DFT results

formula  symmetry  case  functional  remark  result
ordered Mg0.25Hg0.75Te  R3m  -  HISS  -  theoretical widest gap near the Fermi level 0.763 eV; theoretical gap between filled and empty levels 0.763 eV
Ga8PAs7  R3  Te substituting for As (site 1 of 3), 1 in 14  PBEsol+D3  -  theoretical gap between filled and empty levels 0.000 eV
ScZr4Se8  R-3m  neutral Se vacancy (V_Se) (3-fold site), 26-atom supercell  r2SCAN  -  mean outward shift of the defect site's first shell of neighbours -0.012 Å; largest shift of a host atom 0.022 Å
(110) RuRhPt2Al4 surface  P4mm  d_slab = 4.3 Å  r2SCAN  doubtful  density of states within about 0.2 eV of the Fermi level 0.557 states/eV per atom
CaZn2P2  P-3m1  (10-11) surface, 6.1 Å film  HSE06@PBE  -  theoretical band gap 1.76 eV
(001) Ta2NbC3 surface  Cmcm  d_slab = 6.7 Å  r2SCAN  -  work function 3.47 eV
SrCaCr2O8  I-4m2  neutral Cr vacancy (V_Cr) (site 1 of 2), pure-element reservoirs, 36-atom supercell  optPBE-vdW  doubtful: it includes the strain energy of another functional's geometry  formation energy 14.94 eV
(11-20) ZnAlPS surface  R3m  d_slab = 5.7 Å  r2SCAN+D3(BJ)-ATM  -  surface energy 0.96 J/m2
(100) MgLaNO surface  Pca21  d_slab = 5.7 Å  PBEsol  -  surface energy 0.71 J/m2
CaMn4Ge6  I-42m  -  vdW-DF-C09  -  theoretical band gap 0.00 eV
TaNb4Si3  C2/c  neutral antisite Ta on the Nb sublattice (Ta_Nb), pure-element reservoirs, 32-atom supercell  SevenNet-l3i5 (machine-learned potential)  -  formation energy 0.13 eV
ZrTiMoIr  F-43m  neutral antisite Ti on the Ir sublattice (Ti_Ir), pure-element reservoirs, 32-atom supercell  HSE06  doubtful: it includes the strain energy of another functional's geometry  formation energy 2.14 eV
BaWFeP2  I-4m2  -  PBEsol  -  volume 19.2 Å³/atom
Sr3Zn3SiGe2  R32  -  PBEsol  -  density of states within about 0.4 eV of the Fermi level 0.371 states/eV per atom; shear modulus (Hill average) 37.56 GPa; Young's modulus (Hill average) 91.02 GPa; highest zone-centre vibration of the computed cell 308.0 cm⁻¹; energy of mixing from SrZnSi and SrZnGe in the P-6m2 structure -0.175 meV/atom; Poisson's ratio (Hill average) 0.212
In4GaAlN6  P3  -  WC  -  theoretical widest gap near the Fermi level 0.404 eV; theoretical gap between filled and empty levels 0.404 eV
CaZrTi2O7  C2  P dopant on an O site (P_O) (site 3 of 4), site fraction 1/21  PBEsol  -  net spin moment of the cell 1 μB; largest spin moment on one atom 0.424 μB
(110) Ti5Mo surface  P-1  d_slab = 10.5 Å  r2SCAN+SOC  -  surface energy 2.40 J/m2
ZrPdAg  P4/nmm  Mo dopant on a Zr site (Mo_Zr), site fraction 1/8  LDA  doubtful: it includes the strain energy of another functional's geometry  substitution energy 1.13 eV
barium zincate  Cmcm  -  WC  -  formation energy -2.23 eV/atom
CaBi2O4  C2/m  -  HSE06  -  formation energy -1.67 eV/atom
InGaSSe2  R3m  -  HSE06+D3(BJ)  -  theoretical smallest direct gap 1.453 eV
Ta5B2P  Fmmm  neutral Ta vacancy (V_Ta) (4-fold site), 32-atom supercell  r2SCAN  -  density of states within about 0.4 eV of the Fermi level 0.299 states/eV per atom
MoWRe2S4Te4  Cm  -  HSE06+D3(BJ)  -  density of states within about 0.4 eV of the Fermi level 0.127 states/eV per atom; energy of mixing from MoReS2Te2 and WReS2Te2 in the Cm structure 1.063 meV/atom
KMgSbBr4Cl2  C2  -  PBEsol  -  transverse speed of sound in a polycrystal 1.300 km/s; elastic Debye temperature 136.0 K
(11-20) HfZrCS surface  R3m  d_slab = 5.0 Å  HISS  doubtful: it includes the strain energy of another functional's geometry  surface energy 2.51 J/m2
In3O4  I41/amd  Si substituting for In (4-fold site), 1 in 12  LDA  -  density of states within about 0.4 eV of the Fermi level 0.151 states/eV per atom
YAg9Bi2  P-1  neutral antisite Ag on the Bi sublattice (Ag_Bi), 36-atom supercell  r2SCAN+SOC  -  density of states within about 0.4 eV of the Fermi level 0.393 states/eV per atom
TaNb6In  Pm-3  Ag substituting for In, 1 in 4  PBEsol  -  substitution energy 1.07 eV
TaNi2Al5  I4/mmm  -  PBEsol  -  density of states within about 0.4 eV of the Fermi level 0.317 states/eV per atom
Cd2Sn3ZnO6  Cm  neutral antisite Cd on the Sn sublattice (Cd_Sn) (site 3 of 3), 24-atom supercell  HSE06+D3(BJ)  -  theoretical widest gap near the Fermi level 0.866 eV; theoretical gap between filled and empty levels 0.405 eV
(100) BaIr2In5 surface  Immm  d_slab = 6.5 Å  r2SCAN  -  work function 3.77 eV
cobalt(III) selenide  -  film, in (0001) orientation,, approx. thickness 10 Å, Mn instead of the outermost Co  r2SCAN  doubtful: the cells may differ in a second way, such as a distortion that only some of them made, so their differences needn't come from the stated change  density of states within about 0.2 eV of the Fermi level 0.292 states/eV per atom